DFT results

We ran r2SCAN+rVV10 on the (010) face of Zr2Co2Al in #71 (15.6 Å thick film) and found that its surface energy is 2.43 J/m².
We ran GGA-PBEsol on the (11-20) face of ZrTiNb2N4 in #156 (4.5 Å thick film) and found that its surface energy is 2.75 J/m².
We ran r2SCAN+rVV10 on the (100) face of LaRh2B2N in #139 (5.8 Å thick film) and found that its surface energy is 2.28 J/m².
We ran HISS on the (11-20) face of InSnSb in #186 (8.5 Å thick film) (remark: doubtful: it includes the strain energy of another functional's geometry) and found that its surface energy is 0.40 J/m².
We ran DFT-LDA on the (110) face of ScTaRuFe in #216 (6.6 Å thick film) (remark: doubtful: it includes the strain energy of another functional's geometry) and found that its surface energy is 2.67 J/m².
When the (11-20) surface of MgCd2Zn2Se5 in R3m (8.3 Å film) is calculated with r²SCAN, the surface energy is 0.37 J/m².
We ran HSE on the (10-10) face of Co3PtNi3 in #176 (11.5 Å thick film) (remark: doubtful: it includes the strain energy of another functional's geometry) and found that its surface energy is 1.49 J/m².
When the (101) face of Y5Sc4Rh4 in #87 (11.8 Å thick film) is calculated with r2SCAN+rVV10+SOC (remark: doubtful: it includes the strain energy of another functional's geometry), the surface energy is 1.32 J/m².
When the (10-10) face of Y3PtAu2In3 in #189 (13.3 Å thick film) is calculated with MACE-MPA-0 (machine-learned potential), the surface energy is 1.06 J/m².
When the (110) surface of Rb4HfTe4 in I-42m (10.5 Å film) is calculated with r2SCAN+SOC (remark: doubtful: it includes the strain energy of another functional's geometry), the surface energy is 0.21 J/m².
We ran HSE on the (100) face of MnNi5 in #65 (7.0 Å thick film) (remark: doubtful: it includes the strain energy of another functional's geometry) and found that its surface energy is 1.77 J/m².
When the (100) surface of LaScRhSi2 in I-4m2 (4.2 Å film) is calculated with HISS (remark: doubtful: it includes the strain energy of another functional's geometry), the surface energy is 1.40 J/m².
We ran vdW-DF3-opt1 on the (100) face of YTaGe in #129 (8.0 Å thick film) (remark: doubtful: it includes the strain energy of another functional's geometry) and found that its surface energy is 1.98 J/m².
We ran GGA-PBEsol on the (110) face of FePt5Zn4 in #123 (7.9 Å thick film) and found that its surface energy is 2.01 J/m².
When the (11-20) face of CaRuO3 in #167 (8.2 Å thick film) is calculated with GGA-PBEsol, the surface energy is 1.24 J/m².
When the (100) surface of Au4GaSnSb2 in I4/mmm (14.0 Å film) is calculated with HISS (remark: doubtful: it includes the strain energy of another functional's geometry), the surface energy is 0.41 J/m².